Formula; Symmetry; Functional; Result
RbTl2SF; P21/m; r2SCAN+rVV10; "b-axis electron effective mass 0.30 m₀; electron eff. mass (2° off the (100) normal) 0.57 m₀; electron effective mass in a direction tilted 2 degrees from the c axis 1.8 m₀"
AgUVO6; P21/c; DFT-r2SCAN; "b-axis electron effective mass 3.6 m₀; effective electron mass in the c direction 5.7 m₀"